Calculated properties

crystal & space group & case & method & result \\
\hline
Hf1 O8 Si1 Sn2 & R3m, No. 160 & at the lattice parameters of Sn₂GeSiO₈ & DFT (r2SCAN) & average nearest-neighbor distance 1.740 Å; average distance from the Hf site to its 4 nearest neighbors 1.858 Å \\
Si2CGe & P3m1 & +2.4% uniaxial strain along [11-20], other dimensions held & DFT (PBEsol) & average nearest-neighbor distance 2.062 Å; shortest Si–X distance (X in the first shell) 1.898 Å; longest Si–X distance (X = first-shell neighbor) 2.354 Å \\